BaDy2MnO5 [Pnma], at 600 K
functional: r²SCAN+U
intragranular κ<sub>lat</sub> along the a axis (grain size 100 nm): 1.6 W/m-K
b-axis κ<sub>ph</sub> within one 100 nm crystallite: 1.9 W/m-K
intragrain lattice thermal conductivity along c for a grain size of 100 nm: 1.4 W/m-K

triclinic CO<sub>7</sub>SiY<sub>2</sub> [P-1], at a temperature of 600 K
functional: r2SCAN meta-GGA
phononic part of the thermal conductivity: 2.5 W/m-K
lattice contribution to thermal conductivity in the isotopically pure limit: 2.5 W/m-K
lattice thermal conductivity at a grain size of 100 nm: 2.2 W/m-K
thermal diffusivity α (lattice only): 0.81 mm²/s
isochoric volumetric heat capacity: 3.12 MJ/(m³ K)
specific-heat-weighted anharmonic phonon linewidth in percent of frequency: 3.2

monoclinic P<sub>4</sub>Sn [P2<sub>1</sub>/c]
functional: r²SCAN+SOC
remark: The undoped crystal's own electrons and holes change the coefficient by 10 μV/K or more up to 10²⁰ per cm³ at 300 K, up to 10²⁰ at 600 K and up to 10²¹ at 900 K, and the second set's often at heavier doping and lower temperature too. Those values, of which some even have their sign reversed, hang on the overlap, and on giving electrons and holes the same relaxation time. r2SCAN can close a real gap. HSE06 gives these bands no gap
undoped Seebeck coefficient at room temperature: -27 uV/K
undoped Seebeck coefficient at 600 K: -20 uV/K
undoped Seebeck coefficient at 900 K: -7 uV/K

orthorhombic Ba<sub>2</sub>F<sub>6</sub>Pd [Cmce]
functional: r2SCAN meta-GGA
ω<sub>max</sub>: 563 cm^-1
highest zone-center longitudinal optical phonon frequency: 563 cm^-1
mean phonon frequency: 212 cm^-1
Debye temperature from the mean phonon frequency: 407 K
largest frequency gap in the phonon band structure: 101 cm^-1
zero-point vibrational energy (ZPVE): 39.5 meV/atom

monoclinic MgMnO<sub>5</sub>P [Cc]
functional: r²SCAN+U and HSE06
highest polar LO phonon frequency: 1150 cm^-1

orthorhombic As<sub>2</sub>Ca<sub>2</sub>Mn [Cmc2<sub>1</sub>]
functional: r²SCAN and PBEsol+U
elastic constant C<sub>44</sub>: 29.2 GPa
elastic constant C<sub>55</sub>: 39.2 GPa
elastic constant C<sub>66</sub>: 37.5 GPa

CaMg5Sb4 [P-3m1]
functional: r²SCAN+rVV10
ω<sub>max</sub>: 300 cm^-1
highest zone-center longitudinal optical phonon frequency: 268 cm^-1
mean phonon frequency: 157 cm^-1
Debye temperature from the mean phonon frequency: 302 K
largest frequency gap in the phonon band structure: 0 cm^-1
zero-point vibrational energy (ZPVE): 29.3 meV/atom

rhombohedral CdS [R3m]
functional: r²SCAN and r²SCAN+rVV10
remark: signs depend on the cell's orientation
electronic term of the EO tensor element r<sub>33</sub>: -1.98 pm/V
electronic term of the EO tensor element r<sub>13</sub>: 1.04 pm/V
electronic term of the EO tensor element r<sub>51</sub>: 1.04 pm/V
electronic term of the EO tensor element r<sub>22</sub>: 0.84 pm/V

tetragonal MgPRb [P4/nmm], at a temperature of 600 K
functional: r²SCAN+rVV10
median v<sub>g</sub> (heat carriers, highest-κ direction): 1.9 km s⁻¹
median heat-carrier lifetime in the most thermally conductive direction: 5.9 ps

tetragonal Au<sub>2</sub>Ga<sub>2</sub>Sr [P4/nmm]
functional: r2SCAN meta-GGA
highest phonon energy ħω_max: 23 meV

orthorhombic Ca<sub>5</sub>P<sub>6</sub>Sn<sub>2</sub> [Pbam]
functional: r2SCAN meta-GGA
average phonon frequency of the Ca atoms: 163 cm^-1
average phonon frequency of the Sn atoms: 137 cm^-1
average phonon frequency of the P atoms: 231 cm^-1

C5H8LiNO4 [P1]
functional: r²SCAN and r²SCAN+rVV10
remark: signs depend on the cell's orientation
Pockels coefficient r<sub>12</sub>: -0.38 pm/V
Pockels coefficient r<sub>13</sub>: 0.37 pm/V
Pockels coefficient r<sub>42</sub>: 0.25 pm/V
Pockels coefficient r<sub>33</sub>: -0.15 pm/V
Pockels coefficient r<sub>23</sub>: 0.11 pm/V
Pockels coefficient r<sub>51</sub>: -0.08 pm/V

triclinic O<sub>11</sub>Sr<sub>6</sub>Ta<sub>2</sub> [P1]
functional: r2SCAN meta-GGA
highest polar LO phonon frequency: 801 cm^-1

trigonal AlFeO<sub>6</sub>Te [P-31c], at a temperature of 300 K
functional: r²SCAN+U
frequency below which phonons contribute 50% of κ<sub>L</sub> in 100 nm grains: 119 cm^-1
frequency below which phonons contribute 90% of κ<sub>L</sub> in 100 nm grains: 321 cm^-1

monoclinic CuO<sub>4</sub>Se [P2<sub>1</sub>/m]
functional: r²SCAN and HSE06
highest polar LO phonon frequency: 955 cm^-1

HfTiB4 [P6/mmm]
functional: r2SCAN meta-GGA
ρ(300 K): 5.9 micro-ohm cm

triclinic Ga<sub>2</sub>S<sub>3</sub>SeZn [P1]
functional: r2SCAN meta-GGA
remark: signs depend on the cell's orientation
ionic Pockels coefficient r41: 0.39 pm/V
ionic Pockels coefficient r52: 0.37 pm/V
ionic Pockels coefficient r63: 0.28 pm/V
ionic Pockels coefficient r11: 0.17 pm/V
ionic Pockels coefficient r53: 0.13 pm/V
ionic Pockels coefficient r31: 0.03 pm/V

orthorhombic Al<sub>2</sub>Ca<sub>2</sub>O<sub>5</sub> [Fmmm], at a temperature of 600 K
functional: r2SCAN meta-GGA
third-order force as a percentage of the second-order force for classical thermal displacements: 20
4ph percentage of the scattering rate of heat-carrying modes: 20
tunnelling contribution as a percentage of thermal conductivity: 35

scheelite F<sub>4</sub>LiY, at a temperature of 600 K
functional: r2SCAN meta-GGA
frequency ω at which the normalized cumulative κ<sub>L</sub> reaches 50%: 58 cm^-1
frequency ω at which the normalized cumulative κ<sub>L</sub> reaches 90%: 202 cm^-1

tetragonal ordered Cu<sub>2</sub>Cd<sub>0.5</sub>Zn<sub>0.5</sub>SnS<sub>4</sub> [P-42m], n-type conduction
functional: r²SCAN+SOC
remark: The undoped crystal's own electrons and holes change the coefficient by 10 μV/K or more up to 10¹⁸ per cm³ at 600 K and up to 10¹⁹ at 900 K, and the second set's often at heavier doping and lower temperature too. Those values hang on the gap, and on giving electrons and holes the same relaxation time. r2SCAN usually makes a gap too narrow. HSE06 gives these bands a gap of 1.13 eV
largest ratio of power factor to scattering time at room temperature with a thermopower of at least 100 μV/K in magnitude: 1.1 ×10¹⁰ W/(m K² s)
largest ratio of power factor to scattering time at 600 K with a thermopower of at least 100 μV/K in magnitude: 3.3 ×10¹⁰ W/(m K² s)
largest ratio of power factor to scattering time at 900 K with a thermopower of at least 100 μV/K in magnitude: 15 ×10¹⁰ W/(m K² s)

BaAl(BO3)F2 [P63/m], holes
functional: r²SCAN+SOC
remark: The holes are so heavy that they may hop rather than move in bands, which the calculation assumes
600 K Seebeck coefficient when doped to 1e+18 carriers per cubic centimeter: 850 uV/K
600 K Seebeck coefficient when doped to 1e+19 carriers per cubic centimeter: 651 uV/K
600 K Seebeck coefficient when doped to 1e+20 carriers per cubic centimeter: 453 uV/K
600 K Seebeck coefficient when doped to 1e+21 carriers per cubic centimeter: 253 uV/K

C14 LuMg2 [P63/mmc]
functional: r2SCAN meta-GGA
ħω_ph at 50% of cumulative ρ(77 K): 8.5 meV

orthorhombic LiO<sub>3</sub> [Imm2]
functional: r²SCAN and HSE06
k²_max (thickness-shear mode): 4.8 %
maximum effective transverse piezoelectric coefficient e<sub>31</sub>,f: 0.33 C/m²
maximum harvesting FOM (e<sub>31</sub>,f)²/(ε_0ε_r): 1.5 GPa

orthorhombic Ag<sub>2</sub>BaSe<sub>4</sub>Si [I222]
functional: r²SCAN and r²SCAN+rVV10
n (E ∥ a): 2.672
n<sub>b</sub>: 2.584
refractive index for light polarized along the c axis: 2.452